According to r²SCAN, TiOsFeAl (space group F-43m) has a second-order elastic constant C12 of 161.2 GPa, a second-order elastic constant C44 of 96.26 GPa, a maximum local spin moment of 1.406 Bohr magnetons, a VRH Poisson's ratio of 0.321, an aggregate compressional wave velocity V_P of 5.654 km s⁻¹ and an aggregate shear-wave velocity V_S of 2.901 km s⁻¹.
According to HLE17, ordered HfIrCoIn0.5Ga0.5 (space group P-4m2, tetragonal) (P-4m2 order with 33% unlike pairs) has a density of electronic states g(E) within roughly 0.4 eV on either side of the Fermi level of 0.564 states/eV per atom.
According to r²SCAN, AlGaO3 (space group C2/c, monoclinic) (+0.8% biaxial strain in the (001) plane) has a cell volume per atom of 9.9 Å³ per atom.
According to r²SCAN, Mn4FePtCo4 (space group P4mm, tetragonal) has a cell volume per atom of 12.1 Å³ per atom.